formula	system	theory	remark	segregation energy from the film's middle (negative if favorable) [eV per Ca]
substrate-free ZrO2 film 6 cation layers thick, cut parallel to the (101) plane of the tetragonal P42/nmc crystal	indexed on a 3.6 × 3.6 × 5.2 Å cell, bare, doped with 1 Ca for Zr and 1 O vacancy per 45 Å² cell, dopants in the second cation layer	one-shot HSE06 on r2SCAN+rVV10 orbitals and geometries	the same calculation in r2SCAN+rVV10 missed its lab check; the doped film is only metastable with the dopants in the middle; includes a rearrangement of a face with the dopants in the middle	-0.832